Computed values

Within HSE06 (with PBE's spin-orbit coupling added), monoclinic HgU₂O₇ (No. 12) (gap: HSE06, wavelength: 589, thickness: 500) is found to have a calculated difference between the minimum direct and fundamental band gaps including spin–orbit coupling of 0.34 eV.